## cubic BaFeO3 (space group Pm-3m), Se substituting for O, 16.7% Se
SCAN results
DOS near E$_{F}$ (about ±0.4 eV): 0.160 states/eV per atom
spin polarisation near the Fermi level: 47.24 %
M$_{tot}$ per cell: 8.002 μ_B
largest local magnetic moment (spin contribution): 3.397 μ_B

## orthorhombic HfZr$_{2}$Ti$_{5}$N$_{4}$ (space group Pmm2), Sn substituting for Ti (SnTi) (site 4 of 4), substituted fraction x = 1/15
r²SCAN+SOC results
DOS near E$_{F}$ (about ±0.4 eV): 0.497 states/eV per atom

## Fe2Ge (space group P-62m), Cr substituting for Fe (12-fold site), 1 in 18
GGA-PBEsol results
remark: doubtful: it relaxed to a cell whose proportions differ from the given one's by over 8%
DOS near E$_{F}$ (about ±0.4 eV): 0.882 states/eV per atom
spin polarisation near the Fermi level: -36.40 %
M$_{tot}$ per cell: 33.68 μ_B
largest local magnetic moment (spin contribution): 2.288 μ_B

## monoclinic ordered Ta$_{0.875}$Nb$_{0.125}$C (space group P2/m), neutral C-site vacancy (VC) (site 3 of 4), simulation box of 32 atoms
WC results
DOS near E$_{F}$ (about ±0.4 eV): 0.332 states/eV per atom

## tetragonal Cs$_{2}$WClBr$_{5}$ (space group I4mm), neutral W on the Br site (site 1 of 2), 36-atom host supercell
r²SCAN results
DOS near E$_{F}$ (about ±0.4 eV): 0.658 states/eV per atom

## rhombohedral Mg$_{4}$PdAg$_{2}$Sn (space group R$\bar{3}$m), neutral Ag-site vacancy (VAg), simulation box of 32 atoms
r²SCAN results
DOS near E$_{F}$ (about ±0.4 eV): 0.275 states/eV per atom

## hexagonal MoRu$_{5}$ (space group P$\bar{6}$m2), Ni substituting for Ru (NiRu) (site 4 of 6), doped with 10% nickel
HSE results
DOS near E$_{F}$ (about ±0.4 eV): 0.738 states/eV per atom

## tetragonal VCuGa$_{2}$ (space group P4/mmm), Ag substituting for Cu (Ag$_{Cu}$), substituted fraction x = 1/8
GGA-PBEsol results
DOS near E$_{F}$ (about ±0.4 eV): 0.458 states/eV per atom

## tetragonal Sc$_{2}$ZrAl$_{5}$ (space group I4/mmm), neutral antisite Zr on the Sc sublattice (ZrSc), simulation box of 32 atoms
r²SCAN results
DOS near E$_{F}$ (about ±0.4 eV): 0.460 states/eV per atom

## cubic Mg$_{2}$YAg (space group F$\bar{4}$3m), neutral C interstitial (C$_{i}$), simulation box of 32 atoms
MS-PBEl results
DOS near E$_{F}$ (about ±0.4 eV): 0.505 states/eV per atom

## Sc5Ga2Sn (space group Fmmm), Zn substituting for Sn, 1 in 4
GGA-PBEsol results
DOS near E$_{F}$ (about ±0.4 eV): 1.136 states/eV per atom

## hexagonal SrMgCu$_{2}$ (space group P6$_{3}$/mmc), neutral native Cu interstitial (Cu$_{i}$), simulation box of 32 atoms
r²SCAN results
DOS near E$_{F}$ (about ±0.4 eV): 0.447 states/eV per atom

## monoclinic KV$_{5}$S$_{8}$ (space group C2/m), neutral S-site vacancy (v$_{S}$) (site 1 of 4), simulation box of 28 atoms
optB88-vdW results
DOS near E$_{F}$ (about ±0.4 eV): 0.739 states/eV per atom
spin polarisation near the Fermi level: 42.93 %
M$_{tot}$ per cell: 19.63 μ_B
largest local magnetic moment (spin contribution): 2.453 μ_B

## orthorhombic NbW$_{2}$Mo (space group Immm)
r²SCAN+SOC results
DOS near E$_{F}$ (about ±0.4 eV): 0.427 states/eV per atom

## tetragonal MgLa$_{2}$Pd$_{3}$As$_{4}$ (space group P$\bar{4}$m2)
GGA-PBEsol results
DOS near E$_{F}$ (about ±0.4 eV): 0.350 states/eV per atom

## orthorhombic Sc$_{2}$Ir$_{5}$B$_{4}$ (space group Fmmm), neutral Ir-site vacancy (VIr) (site 2 of 3), simulation box of 33 atoms
HSE results
DOS near E$_{F}$ (about ±0.4 eV): 0.268 states/eV per atom

## orthorhombic TaRh$_{6}$Pt$_{5}$ (space group Cmmm)
vdW-DF-C09 results
DOS near E$_{F}$ (about ±0.4 eV): 1.152 states/eV per atom

## Sc9ZrAl2 (space group P4/mmm), Ge substituting for Al, 1 in 4
r²SCAN results
DOS near E$_{F}$ (about ±0.4 eV): 1.279 states/eV per atom

## trigonal SnPt$_{2}$SSe$_{5}$ (space group P3m1)
rVV10 results
DOS near E$_{F}$ (about ±0.4 eV): 0.204 states/eV per atom

## Ca2Pt3PdAl4 (space group P-4m2), Au substituting for Pt (4-fold site), 1 in 12
HSE12 results
DOS near E$_{F}$ (about ±0.4 eV): 0.363 states/eV per atom

## triclinic Pd$_{3}$Se$_{4}$ (space group P$\bar{1}$), Te substituting for Se (TeSe) (5-fold site), substituted fraction x = 1/20
GGA-PBEsol results
DOS near E$_{F}$ (about ±0.4 eV): 0.486 states/eV per atom

## hexagonal Ba$_{2}$Au$_{2}$SnAs (space group P$\bar{6}$m2), Ge substituting for As (GeAs), substituted fraction x = 1/4
DFT-LDA results
DOS near E$_{F}$ (about ±0.4 eV): 0.552 states/eV per atom

## GaSi3Sn4Bi4 (space group Cm)
GGA-PBEsol results
DOS near E$_{F}$ (about ±0.4 eV): 0.517 states/eV per atom
ω$_{max}$(Γ) of the simulation cell: 210.2 cm-1

## monoclinic Ta$_{4}$Nb$_{2}$C$_{5}$ (space group C2/m), Cl substituting for C (ClC) (site 3 of 3), doped with 6.67% chlorine
r²SCAN+SOC results
DOS near E$_{F}$ (about ±0.4 eV): 0.324 states/eV per atom